Nb4AuAlC2 in P-6m2, (11-20) surface, 7.8 Å film
functional: HSE
remark: doubtful: it includes the strain energy of another functional's geometry
surface energy: 2.66 J/m²

ZrIrP in No. 189, (10-10) slab, 11.0 Å film
functional: rev-vdW-DF2
density of states N(E) averaged over approximately EF ± 0.2 eV: 0.465 states/eV per atom

orthorhombic LaTiO3 in No. 62, O-site Se (4-fold site), 1 in 24
functional: r²SCAN
a-axis lattice constant: 5.582 angstrom
unit cell dimension b: 8.201 angstrom
lattice constant c: 5.579 angstrom
⟨d⟩ from the doped site to its 2 NNs: 2.378 angstrom
volume change per atom: 3.961 %

CuTa2O6 in P-1, (100) surface, 7.3 Å film
functional: HSE
remark: not the ground state
⟨dNN⟩: 1.856 angstrom
separation of the film's two opposite outermost atomic planes: 5.880 angstrom
minimum atomic pair distance r_min: 1.793 angstrom

Ta3Nb2TiC6 in No. 1, neutral Ta vacancy (site 2 of 3), 24-atom cell
functional: r2SCAN+SOC
density of states N(E) averaged over approximately EF ± 0.4 eV: 0.262 states/eV per atom

V2RhPd2 in No. 139
functional: r²SCAN
density of states N(E) averaged over approximately EF ± 0.2 eV: 0.692 states/eV per atom

Ru4Zn2GaGe in P4/mmm, neutral Ru-on-Ge antisite, 32-atom cell, from the pure elements
functional: r²SCAN
E_form: 1.84 eV

HfP2O6F2 in P-3m1
functional: rev-vdW-DF2
formation energy per atom: -2.89 eV/atom

Pd2Ni in No. 139, neutral Pd vacancy, 27-atom cell
functional: GGA-PBEsol
density of states N(E) averaged over approximately EF ± 0.4 eV: 1.497 states/eV per atom
spin polarization near the Fermi level: -46.77 %
net spin magnetic moment per cell: 11.93 Bohr magnetons
maximum spin magnetic moment on a single atom: 0.883 Bohr magnetons

Ni7Ge4 in No. 187, neutral antisite Ni on the Ge sublattice (10-fold site), 33-atom cell
functional: r²SCAN
density of states N(E) averaged over approximately EF ± 0.4 eV: 0.591 states/eV per atom

TlSe-type InGaSe2 in No. 140, (1 0 0) slab, 12.2 Å film
functional: LDA
density of states N(E) averaged over approximately EF ± 0.2 eV: 0.157 states/eV per atom

Mg2VI6 in No. 2
functional: rVV10
maximum spin magnetic moment on a single atom: 2.739 Bohr magnetons